{"formula": "rhombohedral BaTiO3(11-20)/cubic GaN(110) heterointerface", "xc": "r²SCAN+rVV10 with HSE06 band edges", "valence band offset (BaTiO3 relative to GaN) [eV]": -2.01, "conduction band offset (BaTiO3 relative to GaN) [eV]": -1.35}
{"formula": "Au(111) on WO3(−101) (monoclinic tungsten trioxide structure)", "xc": "r²SCAN+rVV10", "interfacial distance [Å]": 2.28}
{"formula": "orthorhombic perovskite YScO3(001) deposited on face-centered cubic Ag(110)", "xc": "r²SCAN+rVV10", "remark": "an idealized interface; this method failed its lab check", "high-frequency (clamped-ion) inverse interface capacitance [m²/F]": 1.1, "ΔEOT in the optical (ion-clamped) limit [Å]": 0.4}
{"formula": "junction between Zn0.125Cd0.1875Mg0.6875Se and AlSb0.5625P0.4375, (110) orientation, at the in-plane lattice constant of InP", "xc": "HSE06+SOC", "remark": "this method failed a lab check: barrier for electrons", "conduction band offset (AlSb0.5625P0.4375 relative to Zn0.125Cd0.1875Mg0.6875Se) [eV]": 0.315}
{"formula": "a-SiO2/mostly crystalline HfO2 interface with a 50/50 Sc/Ta mixed-oxide layer at 10.9×10¹⁴ cations per cm²", "xc": "DFT-r2SCAN", "remark": "a learned potential made the glass; this method failed its lab check", "gate threshold voltage shift [V]": -0.111, "thickness increase [Å]": 4.075, "energy per cation relative to the crystalline oxide [eV]": 0.190}
{"formula": "interface between Ca0.9Ti0.1O1.1 and 4H-SiC", "xc": "r²SCAN with hybrid band edges", "remark": "a learned potential made the glass; this method failed a lab check: barrier for electrons", "conduction band offset (Ca0.9Ti0.1O1.1 relative to 4H-SiC) [eV]": -0.575}
{"formula": "hexagonal Cd(10-10) deposited on hexagonal InN(11-20)", "xc": "r²SCAN+rVV10", "remark": "this method failed a lab check: work of separation", "separation work [J/m²]": 1.57}
{"formula": "YGa6 on GaSb(001)", "xc": "r²SCAN with HSE06 band edges", "remark": "this method failed its lab check", "electron barrier height [eV]": 0.44, "hole barrier height [eV]": 0.10}